Crystal; Space group; Method; Bulk modulus [GPa]
tau-AlNi₂₀B₁₄; -; r2SCAN; 270
tetragonal AuPt₂Ti₃; No. 123; r2SCAN; 187
tetragonal InPtPd₄Ge; No. 123; r2SCAN; 170
tetragonal Zn₆FeMn; No. 123; r2SCAN; 107
Y2ZnNiO6; R-3; r²SCAN+U; 170
tetragonal Pt₉IrRh₂; No. 123; r2SCAN; 265
hexagonal octalithium silicate (Li₈SiO₆); No. 185; r2SCAN; 85
orthorhombic MoLa₃O₇; No. 19; r²SCAN+U; 118
triclinic C₁₆H₄F₁₀N₄; No. 2; r²SCAN+rVV10; 16
tetragonal InMgY₆; No. 123; r2SCAN; 43
triclinic Cs₃Mo₆O₃₈P₁₀; No. 2; r²SCAN+U; 48
tetragonal Al₄Rh₅Zr; No. 123; r2SCAN; 206
triclinic W₄V₅Nb₂; No. 2; r2SCAN; 229
monoclinic Pt₂Ni₃Fe₂; No. 12; r2SCAN; 212
orthorhombic IrVP; No. 62; r2SCAN; 223
TaPd4In; C2/m; r2SCAN; 146
α-BP₃N₆; -; r2SCAN; 188
rhombohedral Al₈Ni₆Mg; No. 148; r2SCAN; 134
orthorhombic Rh₃Ca₂P₃; No. 71; r2SCAN; 131
tetragonal Pt₆TiHf; No. 123; r2SCAN; 255
tetragonal scandium nickel borocarbide (ScNi₂B₂C); No. 139; r2SCAN; 211
monoclinic Sc₅SiS₅; No. 12; r2SCAN; 84
monoclinic Fe₉Ge; No. 12; r2SCAN; 174
orthorhombic Cu₃Ni; No. 62; r2SCAN; 179
orthorhombic Al₅RhFe₄; No. 47; r2SCAN; 145
tetragonal Zn₂PtMn; No. 139; r2SCAN; 145
monoclinic Al₃YO₆; No. 15; r2SCAN; 171
orthorhombic VIn₃F₆; No. 58; r²SCAN+U; 26
monoclinic Ba₆PN₂F₃; No. 12; r²SCAN+rVV10; 43
tetragonal Ir₂NiFe; No. 119; r2SCAN; 271
rhombohedral Zn₁₅Rh₂Y₂; No. 166; r2SCAN; 103
monoclinic ZrInAgTe₃; No. 11; r²SCAN+rVV10; 32